{"formula": "NbHf", "sg": "P2_1/m", "xc": "hybrid DFT (HSE06)", "DOS within ~0.2 eV of EF [states/eV per atom]": 1.088, "mean Fermi velocity ⟨vF⟩ [10⁵ m/s]": 3.035}
{"formula": "AlCaSr2", "sg": "P4mm", "xc": "DFT (r2SCAN)", "DOS within ~0.2 eV of EF [states/eV per atom]": 0.886}